## orthorhombic PtAl3 intermetallic [Pnma], (100) slab, 13.7 Å film
HSE06 results
remark: doubtful: it includes the strain energy of another functional's geometry
surface formation energy: 1.67 J m⁻²

## orthorhombic yttrium copper telluride Y2CuTe (110) surface [Cmcm], 7.9 Å film
WC results
remark: doubtful: it includes the strain energy of another functional's geometry
surface formation energy: 1.25 J m⁻²

## hexagonal zirconium nickel germanide ZrNi3Ge2 (10-10) surface [P6_3/mmc], 3.4 Å film
HSE06 results
remark: doubtful: it includes the strain energy of another functional's geometry
surface formation energy: 1.83 J m⁻²

## tetragonal titanium selenide Ti5Se4 (001) surface [I4/m], 6.9 Å film
r²SCAN results
surface formation energy: 1.35 J m⁻²

## hexagonal HfNiAl intermetallic [P-62m], (10-10) slab, 11.8 Å film
r²SCAN results
surface formation energy: 2.43 J m⁻²

## hexagonal SrZn2 intermetallic [P6/mmm], (11-20) slab, 11.1 Å film
PBEsol results
surface formation energy: 0.84 J m⁻²

## rhombohedral IrRh2Pt intermetallic [R-3m], (11-20) slab, 6.8 Å film
HSE12s results
remark: doubtful: it includes the strain energy of another functional's geometry
surface formation energy: 2.56 J m⁻²

## monoclinic cesium chloride CsCl2 (010) surface [C2/m], 11.8 Å film
PBEsol results
surface formation energy: 0.25 J m⁻²

## NaNiO6I [P312], (11-20) surface, 9.9 Å film
HSE06 results
surface formation energy: 0.91 J m⁻²

## orthorhombic niobium nickel arsenide NbNiAs (001) surface [Pnma], 14.4 Å film
PBEsol results
surface formation energy: 2.04 J m⁻²

## hexagonal ordered HfAs0.5P0.5 (11-20) surface [P6_3/mmc], 3.7 Å film
HSE06 results
remark: doubtful: it includes the strain energy of another functional's geometry
surface formation energy: 1.35 J m⁻²

## orthorhombic palladium boride Pd2B (110) surface [Pnnm], 10.4 Å film
PET-OMat-S (machine-learned potential) results
surface formation energy: 1.22 J m⁻²

## Sc4ZrAg [P4/mmm], (101) surface, 9.3 Å film
PET-OMat-S (machine-learned potential) results
surface formation energy: 1.24 J m⁻²

## hexagonal Au3Ag2In intermetallic [P-6m2], (11-20) slab, 7.4 Å film
PBEsol results
surface formation energy: 0.90 J m⁻²

## tetragonal SrLa2Sn2 intermetallic [P4/mbm], (100) slab, 4.5 Å film
HSE06 results
remark: doubtful: it includes the strain energy of another functional's geometry
surface formation energy: 0.87 J m⁻²

## Fe2Co5Ni2Si [P4/mmm], (110) surface, 3.5 Å film
PET-OMat-S (machine-learned potential) results
surface formation energy: 2.18 J m⁻²

## hexagonal Fe (11-20) surface [P6/mmm], 9.5 Å film
PBEsol results
remark: doubtful
surface formation energy: 2.53 J m⁻²
lab value: Fe (δ, Im-3m): mean surface energy 2.08 J/m² (polycrystal)

## ScTiSnN [P63mc], (11-20) surface, 7.9 Å film
MACE-MPA-0 (machine-learned potential) results
surface formation energy: 1.31 J m⁻²

## NbPt2 [Immm], (110) surface, 9.1 Å film
r²SCAN results
surface formation energy: 1.98 J m⁻²

## PtNi4Cu4 [I4/mmm], (110) surface, 10.7 Å film
HSE06 results
remark: doubtful: it includes the strain energy of another functional's geometry
surface formation energy: 1.82 J m⁻²

## tetragonal ordered SnS0.2Se0.8 (110) surface [I4/mmm], 11.8 Å film
r2SCAN+rVV10 results
surface formation energy: 0.19 J m⁻²

## ScBi2S4Cl [C2/m], (010) surface, 3.9 Å film
HSE06 results
surface formation energy: 0.24 J m⁻²

## Fe3Sn [Pm-3m], (111) surface, 4.3 Å film
TM results
remark: doubtful: it includes the strain energy of another functional's geometry
surface formation energy: 1.72 J m⁻²

## rutile VO2 (100) surface [P4_2/mnm], 9.1 Å film
LDA results
remark: doubtful: it includes the strain energy of another functional's geometry
surface formation energy: 1.04 J m⁻²